Simulation summary

r2SCAN+rVV10 with HSE06 band edges predicts that barium on the rubidium site in RbCdCl3 (Pnma) (remark: further charges may be stable) has an E_ZPL (hole capture, initial charge 0) of 4.14 eV, a Franck–Condon relaxation energy on hole trapping by the 0 charge state of 1.40 eV, an avg. phonon energy (h⁺ capture at q = 0) of 21 meV, a lower-bound estimate of the Huang–Rhys parameter S for hole trapping in charge state 0 of 67.5, a ΔE_b (classical, nonradiative hole capture, q = 0) of 1.34 eV and a peak photon energy emitted if hole capture by the 0 charge state is radiative of 2.74 eV. r2SCAN+rVV10 with HSE06 band edges predicts that a missing selenium atom in Mg4CdSe5 (P3m1) (Wyckoff position 1a (0, 0, 0.72)) has an E_ZPL (hole capture, initial charge +1) of 1.35 eV, a Franck–Condon relaxation energy on hole trapping by the +1 charge state of 0.51 eV, an avg. phonon energy (h⁺ capture at q = +1) of 11 meV, a lower-bound estimate of the Huang–Rhys parameter S for hole trapping in charge state +1 of 46.6, a ΔE_b (classical, nonradiative hole capture, q = +1) of 0.34 eV and a peak photon energy emitted if hole capture by the +1 charge state is radiative of 0.84 eV.